Simulation summary

crystal & space group & functional & net magnetic moment μ [Bohr magnetons per atom] \\
\hline
Sr3HfMn2O9 & P-3m1 & PBEsol+SOC & 0.00 \\